Calculated properties

[HSE06+D3(BJ)] an O vacancy near the interface of amorphous Al2O3 on monolayer WSe2, 2.5 Å into the amorphous Al2O3 from interface 2, at a site bonded to 3 Al (remark: one site in one model; one charge is only metastable; this method missed its lab check): Franck–Condon level for the +1 → 0 charge change, measured up from the VBM of monolayer WSe2 = 1.33 eV, reorganization energy in the final charge state, q = +1 → 0 = 1.40 eV, mass-weighted atomic displacement on charge capture or emission, ΔQ (+1/0) = 2.6 amu^½ Å